Computed values

Within rev-vdW-DF2, Al(CH₃)₂BrCl adsorbed on the Al/Sc termination of Al₃Sc(111) is found to have a shortest bond from adsorbate Br to surface Sc of 2.83 Å, a shortest bond from adsorbate Cl to surface Sc of 2.61 Å, a Al-Br bond length within the adsorbate of 2.58 Å, a Al-C bond length within the adsorbate of 1.95 Å and a Al-Cl bond length within the adsorbate of 2.30 Å.